Calculated properties

[GGA-PBEsol] (110) CoFe4NiPd2 surface (space group P4mm), 9.4-Å-thick slab: average nearest-neighbor distance = 2.447 angstrom, height difference between the highest and lowest nuclei in the film = 7.762 angstrom, closest atom–atom distance = 2.329 angstrom
[r²SCAN] AlAsGa3P3 (space group Pmm2), neutral Ga vacancy (VGa) (site 2 of 3), supercell size: 32 atoms, reference: pure elements: defect formation energy = 4.7 eV
[r²SCAN] lead germanate (space group P3), Bi substitutional on Pb (BiPb) (site 7 of 9), 1 in every 15 substituted: lattice parameter along the a axis = 10.27 angstrom, lattice constant c = 10.59 angstrom, doped-site bond distance d_avg, averaged over the 6 nearest neighbours = 2.444 angstrom, atomic volume change ΔΩ/Ω_0 = -1.436 %
[GGA-PBEsol] AsHf2P (space group R3m), Zr substitutional on Hf (ZrHf) (site 2 of 2), 1 in every 26 substituted: substitution energy E_sub = -0.3 eV
[GGA-PBEsol] D88 Si3Zr5, Zn substitutional on Si (ZnSi), 1 in every 12 substituted (remark: doubtful): substitution energy E_sub = 1.9 eV
[SevenNet-0 (machine-learned potential)] (010) O2PdRb2 surface (space group Immm), 6.1-Å-thick slab: surface energy σ = 0.3 J/m^2
[DFT-LDA] LiNaO4PdZn (space group P2/m) (remark: doubtful: it includes the strain energy of another functional's geometry): formation energy = -1.4 eV atom⁻¹
[r2SCAN+rVV10] CrNa2ScSe4 (space group P2/m), Co substitutional on Cr (CoCr), 1 in every 4 substituted: cell spin magnetic moment = 11 Bohr magnetons, highest spin magnetic moment among all atomic sites = 3.089 Bohr magnetons